Task: estimate the r2SCAN+rVV10 result for MeOH adsorbed on hydroxylated wurtzite ZnO(0001), with 5.6 bridging OH per nm² (coverage 0.92 per nm², intact) (remark: not checked against measurements; the slab has an unscreened polarization field; a bond of the surface opens).
Answer: adsorption energy, defined as E(adsorbate/surface) − E(surface) − E(free adsorbate) -1.31 eV

Q: What does optB88-vdW//rev-vdW-DF2 give for MoOCl2 on Si-terminated Mo5Si3(110) (remark: the same calculation in rev-vdW-DF2 missed its lab check)?
A: The energy of adsorption (negative = exothermic) is -3.92 eV and the formation energy taking Mo(s), HCl(g), H2O(g) and H2(g) as the reference states is -3.14 eV.